Crystal  Space group  System  Functional  Result
orthorhombic YHf2Zr  Pmm2  +3.6% uniaxial strain along [001]  DFT (r2SCAN)  lowest optical phonon frequency at Γ (imaginary shown as negative) 69.74 1/cm
trigonal VSiC2  P3m1  -  DFT (PBE)  lowest optical phonon frequency at Γ (imaginary shown as negative) 107.7 1/cm
monoclinic CaCdI4  C2/m  -  PBEsol+D3  lowest optical phonon frequency at Γ (imaginary shown as negative) 38.47 1/cm
In2GaSbAs2  P3m1  -  DFT (PBEsol)  lowest optical phonon frequency at Γ (imaginary shown as negative) 37.32 1/cm
tetragonal LiBiGe2O6  P4/mmm  -  SevenNet-0 (machine-learned potential)  lowest optical phonon frequency at Γ (imaginary shown as negative) -259.4 1/cm
wurtzite MgTe  -  +2% biaxial strain in the (0001) plane  DFT (PBE)  lowest optical phonon frequency at Γ (imaginary shown as negative) 41.19 1/cm; orientationally averaged electronic relative permittivity εr,∞ 5.494
rhombohedral ordered AlP0.4As0.6  R3m  -  DFT (PBEsol)  lowest optical phonon frequency at Γ (imaginary shown as negative) 53.40 1/cm
tetragonal InGe  I-4m2  -  DFT (PBEsol)  lowest optical phonon frequency at Γ (imaginary shown as negative) 22.97 1/cm
hexagonal ReO3  P6322  -1.5% biaxial strain in the (0001) plane  DFT (PBE)  lowest optical phonon frequency at Γ (imaginary shown as negative) 200.9 1/cm
orthorhombic Ta2WSi3  Cmcm  -  PET-OMat-S (machine-learned potential)  lowest optical phonon frequency at Γ (imaginary shown as negative) -59.90 1/cm
ZrTi3Si4  Cmc21  -  MACE-MPA-0 (machine-learned potential)  lowest optical phonon frequency at Γ (imaginary shown as negative) 119.7 1/cm
orthorhombic ordered Sn0.5Si0.5O2  Cmmm  +1.6% biaxial strain in the (100) plane  DFT (LDA)  lowest optical phonon frequency at Γ (imaginary shown as negative) 143.9 1/cm; orientationally averaged electronic relative permittivity εr,∞ 4.132
orthorhombic ordered Ga0.75Al0.25As0.75Sb0.25  Pmm2  -  GFN1-xTB (tight binding)  lowest optical phonon frequency at Γ (imaginary shown as negative) 32.24 1/cm
tetragonal ScPS4  I-4  -  DFT (LDA)  lowest optical phonon frequency at Γ (imaginary shown as negative) 88.17 1/cm; orientationally averaged electronic relative permittivity εr,∞ 8.505; static refractive index n(0) averaged over directions 2.916
rhombohedral ordered PbS0.5Se0.5  R-3m  at 1 GPa  DFT (PBEsol)  lowest optical phonon frequency at Γ (imaginary shown as negative) 56.66 1/cm
MgCu2-type ScAl2  -  at 10 GPa  DFT (PBE)  lowest optical phonon frequency at Γ (imaginary shown as negative) 168.5 1/cm
orthorhombic Cd3Se2Te  Cmc21  -3.6% uniaxial strain along [100]  bond-order (force field)  lowest optical phonon frequency at Γ (imaginary shown as negative) 54.42 1/cm
tetragonal Ag2CaH2Cl2  P4/mmm  -  PBE+D4  lowest optical phonon frequency at Γ (imaginary shown as negative) -826.6 1/cm
orthorhombic BaI2  Pnma  -  DFT (PBEsol)  lowest optical phonon frequency at Γ (imaginary shown as negative) 24.27 1/cm; orientationally averaged electronic relative permittivity εr,∞ 4.612; static refractive index n(0) averaged over directions 2.147
B2 ScAl  Pm-3m  +4.5% biaxial strain in the (111) plane, other dimensions held  PET-OMAD-S (machine-learned potential)  lowest optical phonon frequency at Γ (imaginary shown as negative) 237.5 1/cm
β-Si3N4  -  at 15 GPa  GFN1-xTB (tight binding)  lowest optical phonon frequency at Γ (imaginary shown as negative) 126.1 1/cm
trigonal ordered Sn0.25Ge0.75  P-3m1  +3% biaxial strain in the (0001) plane  GFN1-xTB (tight binding)  lowest optical phonon frequency at Γ (imaginary shown as negative) 32.83 1/cm
Sn2GeSiO8  Cmm2  -  SevenNet-l3i5 (machine-learned potential)  lowest optical phonon frequency at Γ (imaginary shown as negative) 146.0 1/cm
orthorhombic PtPdBr8  Imm2  -  PET-MAD-S 1.6 (machine-learned potential)  lowest optical phonon frequency at Γ (imaginary shown as negative) 22.49 1/cm